Simulation summary

orthorhombic SnSi3O8 [Cmmm], biaxial ε∥ = +1%, (001) plane
functional: PET-OMat-S (machine-learned potential)
E(ε) − E(0): 2.140 meV per atom
average of the two in-plane principal stresses (tension taken as positive): 3.651 GPa

Sr2Pd5Cd5 [P-6m2], +2.4% biaxial strain in the (0001) plane
functional: PBEsol
remark: doubtful
E(ε) − E(0): 9.102 meV per atom

Cs3RbPt2Cl12 [P-4m2], +2.25% shear strain between [001] and [100]
functional: PET-MAD-S 1.6 (machine-learned potential)
E(ε) − E(0): 0.443 meV per atom
shear stress: 0.203 GPa

tetragonal Zn2SeTe [P-4m2], -1% strain applied along the [110] axis
functional: Stillinger-Weber (force field)
E(ε) − E(0): 0.553 meV per atom
uniaxial stress σ (positive in tension): -0.677 GPa